According to r2SCAN+D3(BJ), a sheet of AgC4N3 (space group Ima2) (1 layer) has a calculated energy band gap of 3.74 eV.

At the HSE06 hybrid DFT level, a Co1 Nb1 P1(1 0 0) slab (space group Pnma, #62) (slab thickness = 12.1 Å) shows a calculated energy band gap of 0.00 eV.

According to r2SCAN meta-GGA, an As2 K2 Pt1(1 0 0) slab (space group Cmcm, #63) (slab thickness = 6.3 Å) has a calculated energy band gap of 0.39 eV.

According to HSE06 hybrid DFT, ordered BeIn2Si0.5Ge0.5N4 (space group Amm2, #38) has a calculated energy band gap of 2.27 eV.

At the r2SCAN meta-GGA level, an ordered In0.2Ga0.8P0.4Sb0.6(11-20) slab (space group R3m, #160) (slab thickness = 6.3 Å) shows a calculated energy band gap of 0.47 eV.

According to HSE06 hybrid DFT, a Nb3 Ni2(1 1 0) slab (space group I4/mmm, #139) (slab thickness = 4.5 Å) has a calculated energy band gap of 0.00 eV.

According to DFT-LDA, ordered BaSe0.6S0.2Te0.2 (space group Imm2, #44) has a calculated energy band gap of 1.65 eV.

According to MS-B86bl, Al4 Mo2 Nb3 Ti1 (space group P1, #1) has a calculated energy band gap of 0.00 eV.

According to DFT (PBEsol), Co2 Cu1 Ni2 Ru2 (space group Pm, #6) has a calculated energy band gap of 0.00 eV.

At the HSE06 hybrid DFT level, the (11-20) surface of MgLa2MnO6 (space group R-3) (8.2 Å film) shows a calculated energy band gap of 3.12 eV.

According to WC, Ag1 Cd1 Li1 S4 Si1 (space group I-4, #82) has a calculated energy band gap of 1.60 eV.

At the HISS level, ordered Cd0.8Hg0.2Se0.2Te0.8 (space group Cm, #8) shows a calculated energy band gap of 1.07 eV.

At the r2SCAN meta-GGA level, the (11-20) surface of Sc4Pd2AuIn (space group R-3m) (7.1 Å film) shows a calculated energy band gap of 0.00 eV.

According to r2SCAN+rVV10, an Al4 Co1 Ni4 Ti1(0 1 0) slab (space group Cm, #8) (slab thickness = 6.1 Å) has a calculated energy band gap of 0.00 eV.

According to HSE06 hybrid DFT, a (110) film of Ta3W (about 9 Å thick) has a calculated energy band gap of 0.00 eV.

According to HSE06 hybrid DFT, CaTiS3 (space group I4/mcm) has a calculated energy band gap of 0.63 eV.